Computed values

According to optB88-vdW//rev-vdW-DF2, CHC(CH)N on Si-terminated CoSi2(111) (remark: the same calculation in rev-vdW-DF2 missed its lab check) has a formation energy (against CH4(g), NH3(g) and H2(g)) of 4.40 eV.